Computed values

r2SCAN+rVV10 run on Si2Cl6 adsorbed on non-crystalline SiO2 after drying, with strained, exposed Si atoms and 1.4 free OH per square nanometre, molecular adsorption, coverage 0.69 nm⁻² (remark: one small patch, and a learned potential made the glass; the surface is metastable, as it has a lower form; at best metastable, as a reacted form is lower in r2SCAN+rVV10) finished: minimum non-bonding separation of adsorbate Cl from surface H = 2.64 Å, largest Si-Si bond length change upon adsorption = 0.026 Å, largest change in Si-Cl bond length on adsorption = 0.018 Å
r2SCAN+rVV10 run on SiCl4 at the OH-terminated 4H-SiC(0001) surface, one OH per topmost Si, molecular adsorption, coverage 1.02 nm⁻² (remark: an idealized termination) finished: minimum non-bonding separation of adsorbate Cl from surface H = 2.67 Å, largest change in Si-Cl bond length on adsorption = 0.002 Å
r2SCAN+rVV10 run on adsorbed Cl2 on Si(111):CH3 with every surface Si site bearing one CH3, molecular adsorption, coverage 0.87 nm⁻² (remark: the gap nearly closes, so it's sensitive to the cell and method) finished: minimum non-bonding separation of adsorbate Cl from surface H = 3.03 Å, largest Cl-Cl bond length change upon adsorption = 0.024 Å
r2SCAN+rVV10 run on SiCl4 adsorbed on diamond(100)-(2×1), with one H on each dimer atom, coverage 0.99 per nm², intact finished: minimum non-bonding separation of adsorbate Cl from surface H = 2.92 Å, largest change in Si-Cl bond length on adsorption = 0.002 Å